Calculated properties

Calculations on the (11-20) surface of HfSe (space group P-6m2) (5.2 Å film) with PBEsol yield a work function of 3.70 eV. With LDA, we obtain for a (001) slab of scheelite-type SrMoO₄ (9.1-Å-thick slab) an IP of 7.19 eV.